compound & method & remark & minimum energy thermochemically required for the reaction at 0 K [eV] \\
\hline
gas-phase electron-impact dissociative ionization FeCl(CO)2 + e⁻ → CO⁺ + FeCl(CO) + 2e⁻ & B2GP-PLYP-D3(BJ)//ωB97X-D3(BJ) & not checked against measurements; a ground state's spin is unsure; spin-contaminated & 14.98 \\
the gas-phase ion-pair formation e⁻ + BH(NH3) → BH⁻ + NH3⁺ + e⁻ & CCSD(T)//ωB97X-D3(BJ) & not checked against measurements; a ground state's spin is unsure; spin-contaminated & 10.56 \\
gas-phase dissociative ionization e⁻ + ZnH(SMe) → Zn(SMe)⁺ + H + 2 e⁻ & PBE0-D3(BJ)//ωB97X-D3(BJ) & not checked against measurements & 10.95 \\
formation of the SeH⁺/I⁻ ion pair in electron collisions with free SeHI molecules & ωB97M-V//ωB97X-D3(BJ) & not checked against measurements & 8.45 \\
gas-phase dissociative electron attachment e⁻ + SnCl3(OSiMe3) → SnCl3⁻ + OSiMe3 & PBE0-D3(BJ)//ωB97X-D3(BJ) & not checked against measurements & -0.29 \\
formation of the SnF⁺/F⁻ ion pair in electron collisions with free SnF2 molecules & B2GP-PLYP-D3(BJ)//ωB97X-D3(BJ) & not checked against measurements & 9.07 \\
the gas-phase dissociative ionization e⁻ + SbOF → SbF⁺ + O + 2 e⁻ & ωB97M-V//ωB97X-D3(BJ) & not checked against measurements & 13.16 \\
formation of the NH3⁺/InCl3⁻ ion pair in electron collisions with free InCl3(NH3) molecules & PBE0-D3(BJ)//ωB97X-D3(BJ) & not checked against measurements & 8.79 \\